First-principles data

| crystal | space group | system | method | remark | result |
|---|---|---|---|---|---|
| the reaction N2H4* → 2 NH2* on Mo(110) precovered with 8.9 Cl per nm² | - | 1.12 nm² cell | rev-vdW-DF2 | this method missed its lab check on clean surfaces' barriers; the layer rearranges into a higher form than its reference, and a lower one may exist | intrinsic activation energy of the surface step, from the adsorbed reactant 0.73 eV; reverse E_a relative to isolated adsorbed products 2.46 eV; change in transition-state energy from the clean surface, with both energies relative to the gas 1.72 eV |
| wurtzite gallium nitride | P6₃mc | Zr_Ga center, in its lowest form at each charge | DD-r2SCAN | not checked against measurements | lowest diagonal component of the elastic dipole tensor in its principal axes, for charge state +1 and a Fermi level at the valence band edge (positive if it swells the crystal) 5.7 eV; elastic dipole tensor, middle principal component, q = +1, E_F at VBM, positive if the defect expands the lattice 12.6 eV; largest elastic dipole eigenvalue at charge +1, Fermi energy at the valence-band maximum (positive if the lattice expands) 12.6 eV |
| amorphous In-Ga-Zn oxide (In:Ga:Zn = 2:1:1) | - | O atom (neighbours Zn at 1.97 Å (which has 5 O), In at 2.10 Å (5 O), In at 2.21 Å (5 O), In at 2.48 Å (5 O)), defect-free, quenched sample 4, 1 eV broadening, energy scale calibrated to ZnO's measured peak | r2SCAN with a full core hole | not checked against measurements; a learned potential made the glass | cross section at the 1st of 4 maxima in the O K-edge NEXAFS spectrum 0.93 Mb; σ_peak (O K-edge, 2nd of 4 peaks) 0.87 Mb; oxygen K-edge X-ray absorption cross section at peak 3 of 4 0.52 Mb; photoabsorption cross-section σ at O K-edge peak 4 of 4 0.58 Mb |
| otherwise clean silicon (001)-(2×1) surface | - | reaction CH3* + H* → CH4(g) (recombinative desorption) at neighbouring atoms of two dimers in one row (Si-CH3 and Si-H), 2.36 nm² cell | HSE06-D3(BJ)//r2SCAN+rVV10 | r2SCAN+rVV10 missed its lab check on barriers | E_act 2.83 eV; reverse activation barrier measured from the adsorbed final state 1.39 eV |
| a-SiO₂ surface, OH coverage 4.1 nm⁻² | - | reaction OH* + CF3COOH → O2CCF3* + H2O (surface group's replacement), 1.45 nm² cell | transition-state theory on ωB97M-V//r2SCAN+rVV10 | not checked against measurements; one patch of a glass that a learned potential made | log10(k/s⁻¹) from the adsorbed state at 400 °C 2.6 |
| YAl3N4 | Cm | La on Al's site, an ordered alloy, on the 2a site with 4 N neighbours at a mean 1.96 Å | HSE06 hybrid DFT | this charge state isn't settled | d_min(La–N), q = +1 2.30 Å; La off-site displacement, q = +1 0.33 Å; d_min(La–N), q = 0 2.31 Å; La off-site displacement, q = 0 0.04 Å |
| gaseous In(OiPr)3 | - | name: triisopropoxoindium | binary-encounter-Bethe (BEB) theory on Hartree-Fock orbitals with an ωB97M-V threshold | not checked against measurements | peak total electron-impact ionisation cross-section 32.4 Å²; electron energy at the ionization cross section maximum 82 eV |
| polar orthorhombic (Pca21) Hf0.5Zr0.5O2 | - | (111) film at -3% biaxial strain, one quasi-random Hf16Zr16O64 cell, uniform polarization reversal through the tetragonal structure | HSE06 on r2SCAN+rVV10 geometries | the tetragonal structure is distorted | theoretical energy gap (at the transition state) 5.92 eV |